Calculated properties

DD-PBE0 on HSE06 geometries gives Hf_i in diamond cubic silicon in Fd-3m, No. 227 (charge +1, spin 3/2, about Td symmetry, nucleus: Si with 4 Si at 2.35 to 2.36 Å, 6.1 Å from the atom with the most spin, mean of 24 alike) (remark: the isotropic part lacks core polarization) a ²⁹Si Fermi contact term of -2.49 MHz and an A_dip(²⁹Si) (A∥ = A_iso + 2A_dip) of -0.29 MHz.